| crystal | space group | case | functional | remark | result |
|---|---|---|---|---|---|
| trigonal CsTlZn₂Sb₂ (112̄0) | P3̄m1 | film thickness 9.0 Å | vdW-DF3-opt1 | doubtful: it includes the strain energy of another functional's geometry | γ_surf 0.43 J/m^2 |
| triclinic Zr₅TiC₆ | P1̄ | O-for-C substitution (next to 6 Zr), 1-in-18 replacement | r2SCAN | - | DOS within ~0.4 eV of EF 0.155 states/eV per atom |